Simulation summary

Formula	Symmetry	Method	Result
NaCrVF<sub>6</sub>	P-31c, No. 163	r2SCAN+U	mean Bader basin volume (Na) 8.3 Å³; mean Bader basin volume (Cr) 7.6 Å³; mean Bader basin volume (V) 10.8 Å³; mean Bader basin volume (F) 14.8 Å³
Na<sub>2</sub>CrSnBr<sub>6</sub>	P1, No. 1	r2SCAN+U+rVV10	mean Bader basin volume (Na) 9.6 Å³; mean Bader basin volume (Cr) 12.8 Å³; mean Bader basin volume (Sn) 23.6 Å³; mean Bader basin volume (Br) 38.8 Å³
YCuGe<sub>3</sub>	P2/m, No. 10	DFT-r2SCAN	mean Bader basin volume (Y) 16.1 Å³; mean Bader basin volume (Cu) 14.7 Å³; mean Bader basin volume (Ge) 21.0 Å³
Ag<sub>9</sub>In<sub>2</sub>Bi	P4/mmm, No. 123	DFT-r2SCAN	mean Bader basin volume (Ag) 18.6 Å³; mean Bader basin volume (In) 18.5 Å³; mean Bader basin volume (Bi) 24.2 Å³
Sc<sub>6</sub>MgMn<sub>2</sub>	Immm, No. 71	DFT-r2SCAN	mean Bader basin volume (Sc) 17.5 Å³; mean Bader basin volume (Mg) 28.9 Å³; mean Bader basin volume (Mn) 33.8 Å³
CrPd<sub>12</sub>Ag<sub>3</sub>	P4/mmm, No. 123	DFT-r2SCAN	mean Bader basin volume (Cr) 10.6 Å³; mean Bader basin volume (Pd) 15.7 Å³; mean Bader basin volume (Ag) 14.9 Å³
C<sub>12</sub>H<sub>28</sub>O<sub>4</sub>P<sub>2</sub>PtS<sub>4</sub>	P-1, No. 2	r2SCAN+rVV10	mean Bader basin volume (Pt) 23.2 Å³; mean Bader basin volume (H) 7.0 Å³; mean Bader basin volume (C) 9.0 Å³; mean Bader basin volume (P) 6.5 Å³; mean Bader basin volume (O) 14.9 Å³; mean Bader basin volume (S) 29.4 Å³
Ca<sub>3</sub>CdSe<sub>4</sub>	P4/mmm, No. 123	r2SCAN+rVV10	mean Bader basin volume (Ca) 13.6 Å³; mean Bader basin volume (Cd) 18.8 Å³; mean Bader basin volume (Se) 35.2 Å³
Zr<sub>4</sub>Ru<sub>3</sub>Zn	Pmmm, No. 47	DFT-r2SCAN	mean Bader basin volume (Zr) 13.8 Å³; mean Bader basin volume (Ru) 22.5 Å³; mean Bader basin volume (Zn) 18.1 Å³
C<sub>24</sub>H<sub>32</sub>FeN<sub>8</sub>O<sub>4</sub>	P-1, No. 2	r2SCAN+rVV10	mean Bader basin volume (N) 15.2 Å³; mean Bader basin volume (H) 6.6 Å³; mean Bader basin volume (Fe) 8.8 Å³; mean Bader basin volume (C) 9.3 Å³; mean Bader basin volume (O) 17.8 Å³
V2IrGe	P21/m	DFT-r2SCAN	mean Bader basin volume (V) 10.3 Å³; mean Bader basin volume (Ir) 19.9 Å³; mean Bader basin volume (Ge) 14.7 Å³
PbYCuTe<sub>3</sub>	Cmcm, No. 63	r2SCAN+rVV10	mean Bader basin volume (Pb) 26.5 Å³; mean Bader basin volume (Y) 16.0 Å³; mean Bader basin volume (Cu) 16.0 Å³; mean Bader basin volume (Te) 38.0 Å³
La<sub>6</sub>PdZn	I4/mmm, No. 139	DFT-r2SCAN	mean Bader basin volume (La) 32.6 Å³; mean Bader basin volume (Pd) 31.5 Å³; mean Bader basin volume (Zn) 27.4 Å³
YZnSi	P-6m2, No. 187	DFT-r2SCAN	mean Bader basin volume (Y) 16.1 Å³; mean Bader basin volume (Zn) 18.9 Å³; mean Bader basin volume (Si) 23.7 Å³
GaHfCl<sub>5</sub>	C2/c, No. 15	r2SCAN+rVV10	mean Bader basin volume (Ga) 25.0 Å³; mean Bader basin volume (Hf) 11.6 Å³; mean Bader basin volume (Cl) 31.6 Å³
KCuThSe<sub>3</sub>	Cmcm, No. 63	r2SCAN+rVV10	mean Bader basin volume (K) 21.2 Å³; mean Bader basin volume (Cu) 15.1 Å³; mean Bader basin volume (Th) 21.4 Å³; mean Bader basin volume (Se) 35.0 Å³
DyPdSb	P63mc	DFT-r2SCAN	mean Bader basin volume (Dy) 17.0 Å³; mean Bader basin volume (Pd) 22.1 Å³; mean Bader basin volume (Sb) 28.0 Å³
LaNi3Sn2	P-62m	DFT-r2SCAN	mean Bader basin volume (La) 21.5 Å³; mean Bader basin volume (Ni) 15.2 Å³; mean Bader basin volume (Sn) 21.5 Å³
CsPaGeO<sub>5</sub>	C2/c, No. 15	DFT-r2SCAN	mean Bader basin volume (Cs) 32.8 Å³; mean Bader basin volume (Pa) 16.2 Å³; mean Bader basin volume (Ge) 8.5 Å³; mean Bader basin volume (O) 16.7 Å³
Al<sub>4</sub>SbAs<sub>3</sub>	P-43m, No. 215	r2SCAN+rVV10	mean Bader basin volume (Al) 8.0 Å³; mean Bader basin volume (Sb) 45.1 Å³; mean Bader basin volume (As) 39.1 Å³
Ba2Pt4Ga3Bi	P-4m2	DFT-r2SCAN	mean Bader basin volume (Ba) 24.3 Å³; mean Bader basin volume (Pt) 25.9 Å³; mean Bader basin volume (Ga) 15.6 Å³; mean Bader basin volume (Bi) 23.8 Å³
La<sub>4</sub>PdIn	C2/c, No. 15	DFT-r2SCAN	mean Bader basin volume (La) 30.1 Å³; mean Bader basin volume (Pd) 27.0 Å³; mean Bader basin volume (In) 39.4 Å³
SrGeSe2	Pmc21	r2SCAN+rVV10	mean Bader basin volume (Sr) 18.4 Å³; mean Bader basin volume (Ge) 21.1 Å³; mean Bader basin volume (Se) 31.9 Å³
Pd2Zn	P2/m	DFT-r2SCAN	mean Bader basin volume (Pd) 15.9 Å³; mean Bader basin volume (Zn) 11.1 Å³
Y<sub>2</sub>ScCu<sub>4</sub>Ge<sub>4</sub>	Immm, No. 71	DFT-r2SCAN	mean Bader basin volume (Y) 14.7 Å³; mean Bader basin volume (Sc) 12.1 Å³; mean Bader basin volume (Cu) 14.3 Å³; mean Bader basin volume (Ge) 21.8 Å³
Zr<sub>6</sub>Zn<sub>5</sub>Sn	Immm, No. 71	DFT-r2SCAN	mean Bader basin volume (Zr) 17.0 Å³; mean Bader basin volume (Zn) 19.7 Å³; mean Bader basin volume (Sn) 26.9 Å³
Al4AgPtSr2	Amm2	DFT-r2SCAN	mean Bader basin volume (Sr) 20.6 Å³; mean Bader basin volume (Pt) 39.8 Å³; mean Bader basin volume (Ag) 32.4 Å³; mean Bader basin volume (Al) 17.6 Å³
AgAuCl6	C2/m	r2SCAN+rVV10	mean Bader basin volume (Ag) 18.4 Å³; mean Bader basin volume (Au) 21.7 Å³; mean Bader basin volume (Cl) 27.3 Å³
TmAgS2	I41md	DFT-r2SCAN	mean Bader basin volume (Ag) 19.8 Å³; mean Bader basin volume (Tm) 14.2 Å³; mean Bader basin volume (S) 25.5 Å³
Na<sub>2</sub>ZnSn<sub>3</sub>	Cm, No. 8	DFT-r2SCAN	mean Bader basin volume (Na) 10.7 Å³; mean Bader basin volume (Zn) 23.3 Å³; mean Bader basin volume (Sn) 37.4 Å³
Bi4Ir	I41/a	r2SCAN+rVV10	mean Bader basin volume (Ir) 22.8 Å³; mean Bader basin volume (Bi) 29.4 Å³
RaAl(BO<sub>3</sub>)F<sub>2</sub>	P-62c, No. 190	DFT-r2SCAN	mean Bader basin volume (Ra) 26.0 Å³; mean Bader basin volume (Al) 3.3 Å³; mean Bader basin volume (B) 1.5 Å³; mean Bader basin volume (O) 14.7 Å³; mean Bader basin volume (F) 13.7 Å³